## Al8Ge (I4/mmm), interstitial N
DFT-r2SCAN results
volume change on inserting one N atom: 12.3 Å^3
change in total cell magnetisation on addition of one nitrogen atom: 0.00 μ_B

## CeCu4Al8 (I4/mmm)
r2SCAN+rVV10 results
K_0: 112 GPa

## Al7Cd16Ag8SbS32 (No. 121)
HSEsol results
calculated band gap with SOC: 1.45 eV
volumetric mass density: 4.52 g/cc
energy relative to the most stable decomposition products: 22 meV/atom

## RuO4 (No. 15)
DFT-HSE06 results
calculated energy gap: 3.54 eV

## AgBa (No. 62), (001) surface
DFT-r2SCAN results
surface energy per unit area: 0.45 J m⁻²

## Zr6O (No. 162)
DFT-r2SCAN results
K_0: 116 GPa

## Co2Ga2Ge (P-3m1), (02-21) surface, no spin
DFT-r2SCAN results
work function Φ: 4.63 eV

## AlSc2Si (No. 38)
DFT-r2SCAN results
volume per atom: 19.6 Å³ per atom